Crystal & System & Theory & Remark & Result \\
\hline
SiH$_{2}$Cl$_{2}$ on pristine cubic (bixbyite) In$_{2}$O$_{3}$(111) & coverage 0.56 × 10¹⁴ cm⁻², molecular state & r2SCAN+rVV10 & at best metastable, as a reacted form is lower in r2SCAN+rVV10 & shortest bond from adsorbate H to surface In 2.00 Å; shortest bond from adsorbate Si to surface O 1.78 Å; maximum change in Si–Cl bond length upon adsorption 0.140 Å; maximum change in Si–H bond length upon adsorption 0.136 Å \\
adsorbed B$_{2}$H$_{6}$ on clean InP(110) & coverage 0.68 × 10¹⁴ cm⁻², molecular state & r2SCAN+rVV10 & - & shortest bond from adsorbate H to surface In 2.31 Å; maximum change in B–H bond length upon adsorption 0.032 Å \\